First-principles data

With vdW-DF-cx, we obtain for Se at the S position (Se_S) in Sc4SbS2 [P21/m] (1 in 8) a density of electronic states g(E) within roughly 0.4 eV on either side of the Fermi level of 0.609 states/eV per atom.

Calculations on a neutral Cu-site vacancy (V_Cu) in TaNi4Cu [F-43m] (24-atom cell) with r2SCAN meta-GGA yield a density of electronic states g(E) within roughly 0.4 eV on either side of the Fermi level of 0.694 states/eV per atom.

Calculations on Nb3As2P [Imm2] with HSE06 hybrid DFT yield a density of electronic states g(E) within roughly 0.4 eV on either side of the Fermi level of 0.174 states/eV per atom.

Calculations on Mo at the W position (Mo_W) in WPd2 [I4/mmm] (20% Mo) with DFT (PBEsol) yield a density of electronic states g(E) within roughly 0.4 eV on either side of the Fermi level of 0.709 states/eV per atom.

With OFR2, we obtain for PtAu3 [Pmm2] a density of electronic states g(E) within roughly 0.4 eV on either side of the Fermi level of 0.443 states/eV per atom.

With DFT-LDA, we obtain for Ir4CuGa3 [Fmmm] a density of electronic states g(E) within roughly 0.4 eV on either side of the Fermi level of 0.387 states/eV per atom.

Calculations on TaCoTe2 [P21/c] with r2SCAN+rVV10 yield a density of electronic states g(E) within roughly 0.4 eV on either side of the Fermi level of 0.637 states/eV per atom.

With DFT (PBEsol), we obtain for a neutral Te-site vacancy (V_Te) in a sheet of GeTiTe3 (30-atom cell) a density of electronic states g(E) within roughly 0.4 eV on either side of the Fermi level of 0.642 states/eV per atom, a spin polarisation in the vicinity of the Fermi level of 10.34 %, a net magnetic moment of the simulation cell (spin only) of 1.142 μ_B and a largest local spin magnetic moment μ_spin of 0.313 μ_B.